{"formula": "GdTa3O2N4", "sg": "Amm2", "xc": "PBE", "formation energy [eV/atom]": -1.47}
{"formula": "cubic perovskite CsHgF3", "xc": "r²SCAN+rVV10", "formation energy [eV/atom]": -2.25}
{"formula": "Sr2CaSnS4", "sg": "P2/m, #10", "xc": "r²SCAN", "formation energy [eV/atom]": -1.92}
{"formula": "LiMoO3", "sg": "Cc", "xc": "r²SCAN+U", "formation energy [eV/atom]": -2.09}
{"formula": "Cr3O4", "sg": "Immm", "xc": "r²SCAN", "formation energy [eV/atom]": -2.08, "experiment": "Cr3O4 (phase not stated): formation enthalpy = -1417.5 kJ/mol (298 K)"}
{"formula": "Ni8B", "sg": "Fm-3m, #225", "xc": "r²SCAN", "formation energy [eV/atom]": 0.04}
{"formula": "BaCuSe2", "sg": "Cmce, #64", "xc": "r²SCAN", "formation energy [eV/atom]": -1.22}
{"formula": "Cs3CoF6", "sg": "P-1, #2", "xc": "r²SCAN+U", "formation energy [eV/atom]": -2.72}
{"formula": "LiPt2AlO6", "sg": "C2/m, #12", "xc": "r²SCAN+rVV10", "formation energy [eV/atom]": -1.52}
{"formula": "Y2CoCu", "sg": "Fm-3m, #225", "xc": "PBE", "formation energy [eV/atom]": -0.18}
{"formula": "BaZnGeF6", "sg": "P21/m, #11", "xc": "r²SCAN+rVV10", "formation energy [eV/atom]": -3.02}
{"formula": "Ra4CrO5", "sg": "Cmcm, #63", "xc": "r²SCAN+U+rVV10", "formation energy [eV/atom]": -2.50}
{"formula": "Cs2HgFeCl6", "sg": "Fm-3m, #225", "xc": "r²SCAN+rVV10", "formation energy [eV/atom]": -1.58}
{"formula": "beryllium tetraboride (BeB4)", "sg": "Pnnm, #58", "xc": "PBE", "formation energy [eV/atom]": 0.13, "experiment": "BeB4 (phase not stated): formation enthalpy = -20.8 kcal/mol, or -0.18 eV/atom (298 K)"}
{"formula": "Ir3PtB4", "sg": "P63/mmc, #194", "xc": "r²SCAN", "formation energy [eV/atom]": -0.13}
{"formula": "In4Hf3O12", "sg": "R3", "xc": "r²SCAN", "formation energy [eV/atom]": -2.73}
{"formula": "Ba6V2W2O17", "sg": "P63/mmc", "xc": "r²SCAN", "formation energy [eV/atom]": -3.03}
{"formula": "LaIrPb", "sg": "P-62m, #189", "xc": "r²SCAN", "formation energy [eV/atom]": -0.69}
{"formula": "PbTi2SnO6", "sg": "Pmm2, #25", "xc": "r²SCAN", "formation energy [eV/atom]": -2.51}
{"formula": "Li5Mn7Ge4", "sg": "P-43m, #215", "xc": "PBE", "formation energy [eV/atom]": -0.14}
{"formula": "Tl2GeS3", "sg": "P-1, #2", "xc": "r²SCAN+rVV10", "formation energy [eV/atom]": -0.50}
{"formula": "BaAgP", "sg": "P-6m2", "xc": "PBEsol", "formation energy [eV/atom]": -0.77}
{"formula": "europium orthotantalate (EuTaO4)", "sg": "I41/a, #88", "xc": "r²SCAN", "formation energy [eV/atom]": -3.24}
{"formula": "TbCoGe2", "sg": "Cmcm, #63", "xc": "PBE", "formation energy [eV/atom]": -0.64}
{"formula": "Ga2TeS2", "sg": "I41md, #109", "xc": "r²SCAN", "formation energy [eV/atom]": -0.70}
{"formula": "LiScTiO4", "sg": "Pmc21, #26", "xc": "r²SCAN", "formation energy [eV/atom]": -3.31}
{"formula": "CeMo2O7", "sg": "I4/mmm, #139", "xc": "r²SCAN+U", "formation energy [eV/atom]": -2.43}
{"formula": "Na4NiOF4", "sg": "P4/nmm, #129", "xc": "r²SCAN", "formation energy [eV/atom]": -2.53}
{"formula": "PbLa3Te3", "sg": "C2, #5", "xc": "r²SCAN+rVV10", "formation energy [eV/atom]": -1.61}
{"formula": "cubic BaPtAs", "xc": "r²SCAN", "formation energy [eV/atom]": -1.16}
{"formula": "PtAuF6", "sg": "C2/c, #15", "xc": "r²SCAN", "formation energy [eV/atom]": -1.30}
{"formula": "hexagonal CsVCl3", "sg": "P63/mmc", "xc": "HSE06", "formation energy [eV/atom]": -2.05}